Calculated properties

We ran r2SCAN on r2SCAN+rVV10 geometries on a surface Cu atom (bonded to 9 Cu, and to Br and Zr of the adsorbate; 0.1 Å above the adsorbate-free surface's top heavy atom; one of 2 alike) beside intact adsorbed ZrBr4 on bare Cu(111) (coverage 1.14 per nm²) and found that its ground-state Bader charge of Cu is 0.08 e and its final-state Bader charge of Cu, including the core-hole charge is 0.58 e.